Computed values

zinc blende indium arsenide, aluminum interstitial (Al_i), defect charge of +3 by r2SCAN (remark: the host's gap nearly or wholly closes in this functional) => force constant k of the Al–As stretch (4 nearest As atoms) 3.1 eV/Å², force constant k of the Al–In stretch (6 nearest In atoms) 1.5 eV/Å²